Calculated properties

| compound | case | functional | remark | core-level F 1s binding energy (from the vacuum level of the adsorbate-free surface, calibrated to one measured line) [eV] |
|---|---|---|---|---|
| non-crystalline HfO₂ carrying 6.7 fluorine atoms per nm² of surface | surface F atom (bonded to Hf, and to Ta of the adsorbate; 2.0 Å below the adsorbate-free surface's top heavy atom) beside intact adsorbed TaCl5, coverage 0.84 per nm² | HSE06 ΔSCF on r²SCAN+rVV10 geometries | its lab check passed, but had no case like this; one small patch, and a learned potential made the glass; the surface is metastable, as it has a lower form | 691.96 |